{"compound": "the reaction Si2* → 2 Si* on Ru(0001)", "method": "rev-vdW-DF2", "remark": "not checked against measurements; an adsorbate's atoms are at most weakly bonded to each other", "energy change of the surface reaction, each species adsorbed on its own [eV]": -0.16}
{"compound": "the reaction CH2CH* → CH2C* + H* on Al-terminated θ-CuAl2(001)", "method": "optB88-vdW//rev-vdW-DF2", "remark": "not checked against measurements", "energy change of the surface reaction, each species adsorbed on its own [eV]": 0.83}
{"compound": "otherwise hydrogen-terminated Si(110) surface", "system": "reaction Cl* + H* → HCl(g) (recombinative desorption) at two bonded surface atoms (Si-Cl and Ge-H), 1.25 nm² cell", "method": "HSE06-D3(BJ)//r²SCAN+rVV10 with a ωB97M-V cluster correction", "remark": "not checked against measurements", "E_rxn to fully separated products [eV]": 2.75, "pre-desorption reaction energy (to adsorbed products) [eV]": 2.42, "product desorption energy [eV]": 0.33}
{"compound": "bond scission in Mo(NH2)I2* to give MoI2* and NH2* on a β-Mo2N(001) slab terminated by Mo and N atoms", "method": "rev-vdW-DF2", "remark": "this method puts whole depositions too far uphill; the program warned about an electronic state", "energy change of the surface reaction, each species adsorbed on its own [eV]": 0.38}
{"compound": "surface dissociation step AlH2Cl* + * → AlHCl* + H* on Al/Co-terminated CoAl(110)", "method": "rev-vdW-DF2", "remark": "this method puts whole depositions too far uphill", "energy change of the surface reaction, each species adsorbed on its own [eV]": -0.20}
{"compound": "reaction MoCl* → Mo* + Cl* on Si-terminated tetragonal MoSi2(112) precovered with 7.3 Si per nm²", "system": "1.24 nm² cell", "method": "optB88-vdW//rev-vdW-DF2", "remark": "this method puts whole depositions too far uphill; the surface itself rearranges; the layer rearranges into a higher form than its reference, and a lower one may exist; the layer rearranges into a lower form than its reference; the search may have missed a lower arrangement of the layer; the products may have a lower form, or attract", "energy change of the surface reaction, each species adsorbed on its own [eV]": 0.24}
{"compound": "amorphous Si3N4 with 4.3 NH2 and 4.3 NH per nm²", "system": "reaction N-H* + HfCl4 → N-HfCl3* + HCl (first ligand exchange), 1.16 nm² cell", "method": "ωB97M-V//r²SCAN+rVV10", "remark": "not checked against measurements; its edge-sharing tetrahedra may be unusually reactive; one patch of a glass that a learned potential made", "E(separated products) − E(separated reactants) [eV]": -0.77, "reaction energy from separated reactants to adsorbed products, before desorption [eV]": -1.15, "product desorption energy [eV]": 0.38}
{"compound": "CH3CH2CH* → CH3CH2C* + H* on the Al-terminated Al3Ti(110) surface", "method": "rev-vdW-DF2", "remark": "not checked against measurements", "energy change of the surface reaction, each species adsorbed on its own [eV]": 0.18}
{"compound": "reaction Rh(C2H4)2(Cp)* + H* → Rh(C2H4)2* + CpH* on Al/Rh-terminated RhAl(110)", "method": "rev-vdW-DF2", "remark": "this method puts whole depositions too far uphill", "energy change of the surface reaction, each species adsorbed on its own [eV]": -1.57}
{"compound": "clean (110) surface of tungsten", "system": "reaction Ta(NtBu)(NMe2)3 → Ta(NMe2)3* + NtBu* (Ta(NtBu)(NMe2)3 = (tert-butylimido)tris(dimethylamido)tantalum), 1.13 nm² cell", "method": "r²SCAN+rVV10", "remark": "not checked against measurements", "ΔE_rxn (separated reactants → adsorbed products, surface annealed) [eV]": -5.51}
{"compound": "reaction MoHCp2* → MoH(Cp)* + (Cp)* on Mo(321)", "method": "RPBE//rev-vdW-DF2", "remark": "this method puts whole depositions too far uphill", "energy change of the surface reaction, each species adsorbed on its own [eV]": -0.89}
{"compound": "the reaction CHCHCHCHCH* → CHCHCH* + C2H2* on Si-terminated MnP-type RhSi(011) (axes b < a < c)", "method": "RPBE//rev-vdW-DF2", "remark": "not checked against measurements", "energy change of the surface reaction, each species adsorbed on its own [eV]": -0.36}
{"compound": "the reaction Ta((CH3)3CNH)(NH)* → Ta((CH3)3CNH)N* + H* on N-terminated ε-TaN(10-11)", "method": "rev-vdW-DF2", "remark": "this method puts whole depositions too far uphill", "energy change of the surface reaction, each species adsorbed on its own [eV]": -0.81}
{"compound": "the reaction Al(CH3)2Cl* + TaBr5* → Al(CH3)2BrCl* + TaBr4* on Al-terminated Al3Ta(110)", "method": "RPBE//rev-vdW-DF2", "remark": "this method puts whole depositions too far uphill", "energy change of the surface reaction, each species adsorbed on its own [eV]": -1.10}
{"compound": "dissociation of adsorbed AlHCl into adsorbed AlH and an adsorbed Cl atom on Al-terminated γ-TiAl(110)", "method": "rev-vdW-DF2", "remark": "this method puts whole depositions too far uphill", "energy change of the surface reaction, each species adsorbed on its own [eV]": 0.17}
{"compound": "splitting of surface-bound C6H6 into surface-bound cyclo[CCHCHCHCHCH] and one H adatom on the (111) face of iridium", "method": "RPBE//rev-vdW-DF2", "remark": "not checked against measurements", "energy change of the surface reaction, each species adsorbed on its own [eV]": 0.60}